(010) GeSi2N4 surface (P2_1/m), 6.0 Å thick film
functional: GGA-PBE
electron affinity: 4.61 eV

GeSb2Se2Te2 (R3m), V_Te^0 (next to 6 Sb), 28-atom supercell, elemental reference states
functional: r2SCAN+rVV10
remark: doubtful: it includes the strain energy of another functional's geometry
formation energy: 1.76 eV

RuCoAl2 (R-3m)
functional: r²SCAN
lattice constant a: 4.113 Å
lattice constant c: 20.21 Å

Ba2LaNbO6 (C2/m), (010) surface, 12.3 Å film
functional: GGA-PBE
mean distance to the nearest neighbour: 2.175 Å
distance between the film's outermost nuclei: 11.51 Å
shortest distance between two atoms: 1.845 Å

(001) MnGaGe surface (P4/nmm), 11.7 Å thick film
functional: GGA-PBE
magnetic moment: 0.75 μB per atom

Sr2NCl (R-3m), neutral Sr vacancy, under +1% of biaxial strain in the (0001) plane, 28-atom cell
functional: GGA-PBEsol
calculated widest gap near the Fermi level: 1.958 eV
calculated gap between filled and empty levels: 0.182 eV

In2CS (P3m1), Si_In (4-fold site), at a (0001) biaxial strain of +1% (ordered structure's axes), site fraction 1/18
functional: GGA-PBE
remark: doubtful: it includes the strain energy of another functional's geometry
substitution energy: 0.58 eV

CaGeSi (Cm), Zn_Si, on 1 of 12 sublattice sites
functional: GGA-PBE
remark: doubtful: the average over energy may be far from the value at the Fermi level itself, and can even change the other way
density of states within about 0.4 eV of the Fermi level: 0.195 states/eV per atom

(010) Al6As3SbP2 surface (Cm), 6.0 Å thick film
functional: GGA-PBEsol
mean distance to the nearest neighbour: 2.404 Å
distance between the film's outermost nuclei: 4.572 Å
shortest distance between two atoms: 2.330 Å

SbFeO3 (R3m)
functional: GGA-PBE
largest spin moment on one atom: 3.736 μB

zinc-blende HgSe (F-43m), (110) surface, 6.6 Å film
functional: r2SCAN+D3(BJ)
calculated smallest direct gap: 0.928 eV
experimental value: bulk HgSe (F-43m): band gap = 0.0 eV (zero-gap material)

NbMoC2 (P-3m1), V_Nb^0, 36-atom supercell
functional: rev-vdW-DF2
density of states within about 0.4 eV of the Fermi level: 0.586 states/eV per atom

(010) Nb4As3P surface (Cm), 5.1 Å thick film
functional: PET-OMAD-S (machine-learned potential)
surface energy: 2.50 J/m²

cubic K2SiF6 (Fm-3m), (110) surface, 8.6 Å film
functional: PET-OMat-S (machine-learned potential)
surface energy: 0.19 J/m²

ScAlSb2 (R3m)
functional: HSE
calculated band gap: 1.47 eV

(100) D022 CrNi3 surface, 6.9 Å thick film
functional: PET-OMat-S (machine-learned potential)
remark: not the ground state
surface energy: 2.61 J/m²

SnGeS2Se2 (Pm)
functional: r2SCAN+rVV10
calculated band gap: 0.49 eV

SnPt2S6 (C2/m), 2D sheet, 1 ML
functional: r2SCAN+D3(BJ)
calculated band gap: 1.72 eV

Ir2B3 (C2/m)
functional: PET-MAD-S 1.6 (machine-learned potential)
volume: 10.1 Å³ per atom

InAl2P2As (Imm2), (100) surface, 8.0 Å film
functional: GGA-PBE
electron affinity: 4.00 eV

(11-20) CaCdF4 surface (R-3m), 3.8 Å thick film
functional: HSE06@PBE
calculated band gap: 6.48 eV

Ge9SnSi2 (Cm)
functional: PET-OMAD-S (machine-learned potential)
volume: 23.1 Å³ per atom

ZnO, (10-10)-oriented slab, ~11 Å thick, outermost Zn replaced by Cd
functional: GGA-PBE
electron affinity: 4.63 eV

TiMo3C4 (P-6m2)
functional: AM05
magnetic moment: 0.00 μB per atom